Calculated properties

PBEsol predicts that the (010) KScBr4 surface (Cmmm) (5.3 Å thick layer) has an EA of 3.66 eV.

HSE06@PBE gives the (010) CdHg2ZnS4 surface (Cm) (6.2 Å thick layer) an EA of 4.25 eV.

PBE gives the (11-20) Al2O3 surface (R-3) (9.6 Å thick layer) an EA of 3.53 eV. When Al2O3 (phase not stated) is measured, the electron affinity is 1.92 eV.

PBE predicts that the (010) surface of MgZnF4 (Cmmm) (13.5 Å film) has an EA of 4.21 eV.

PBE predicts that a freestanding sheet of BN has an EA of 1.19 eV.

r²SCAN+rVV10 predicts that the (0001) ilmenite-type LiNbO3 surface (R-3) (14.2 Å thick layer) has an EA of 2.56 eV. Experimentally, LiNbO3 (R3c) has an electron affinity of 1.5 eV.

PBEsol predicts that the (11-20) CsKBr2 surface (P-3m1) (7.1 Å thick layer) has an EA of 1.55 eV.

HSE06 predicts that vanadium on the molybdenum site in a sheet of MoSe2 (25% V doping) has an EA of 5.44 eV.

r²SCAN+rVV10 gives the (11-20) surface of MgZrN2 (R-3m) (6.4 Å film) an EA of 2.17 eV.

HSE06@PBE gives a (111) surface slab of CaCl2 (around 8 angstroms thick, outermost chlorine swapped out for fluorine) an EA of 1.30 eV.

PBEsol+D3(BJ) predicts that a freestanding sheet of MgZnI4 (P2/m) (layer number N = 1) has an EA of 3.95 eV.

HSE06@PBE predicts that the (10-10) 2H-SiC surface (8.0 Å film with H-terminated surfaces) has an EA of 1.59 eV.

HSE06@PBE gives a sheet of GeS2 (P42/nmc) (2 layers) an EA of 3.96 eV.

PBE+D3(BJ) predicts that the (11-20) In2NP surface (P3m1) (7.6 Å thick layer) has an EA of 4.55 eV.

LDA gives the (11-20) InGaP2 surface (P3m1) (4.0 Å thick layer) an EA of 3.93 eV.

LDA predicts that the (11-20) surface of Pb2SeTe (R-3m) (4.4 Å film) has an EA of 3.75 eV.

PBE gives the (001) RbBiO2 surface (C2/c) (5.0 Å thick layer) an EA of 2.00 eV.

PBEsol gives the (100) In2O3 surface (Pbcn) (8.0 Å thick layer) an EA of 4.69 eV. In the lab, In2O3 (Ia-3) shows an electron affinity of 4.45 eV.

WC predicts that the (100) wurtzite-derived MgGeN2 surface (8.2 Å thick layer) has an EA of 3.20 eV.

revTPSS predicts that the (110) SrMgSe2 surface (P4/mmm) (14.8 Å thick layer) has an EA of 3.19 eV.

PBEsol predicts that the (001) surface of Mg6SiGe2 (Immm) (20.2 Å film) has an EA of 3.75 eV.

PBE+D3(BJ) gives the (11-20) CuPt-type InAlP2 surface (6.0 Å thick layer) an EA of 4.85 eV.

PBE gives a (110) surface slab of ZnCdO2 (parent-cubic {100} orientation, thickness of about 9 Å, with replacement of the outermost cadmium by calcium) an EA of 3.63 eV.

PBEsol predicts that a freestanding sheet of SnPtSe2S2 has an EA of 4.74 eV.

HSE06@PBE gives the (010) Al2GaP2As surface (Imm2) (11.7 Å thick layer) an EA of 4.04 eV.

rev-vdW-DF2 predicts that a freestanding sheet of GeSb2Se2Te2 (R3m) (layer number N = 1) (remark: doubtful) has an EA of 5.50 eV.

vdW-DF-cx gives the (100) Pb5SeTe4 surface (C2/m) (6.6 Å thick layer) an EA of 3.89 eV.

SCAN predicts that a freestanding sheet of ZrPtS2Se2 (remark: doubtful) has an EA of 5.19 eV.

HSE06@PBE gives a freestanding sheet of Nb2SeS3Br4 (Cm) (2-layer) an EA of 3.66 eV.

PBE+D3(BJ) gives a freestanding sheet of Hf2SSe3 (C2/m) (3-layer) an EA of 5.11 eV.

PBE+D3(BJ) predicts that the (001) rutile GeO2 surface (8.7 Å thick layer) has an EA of 6.58 eV.

HSE06@PBE predicts that the (010) ZrGeO4 surface (Cmmm) (13.5 Å thick layer) has an EA of 5.69 eV.